Simulation summary

Compound & Space group & Functional & Theoretical E_gap [eV] \\
\hline
Na₂PtO₂ & Immm & PBE & 1.40 \\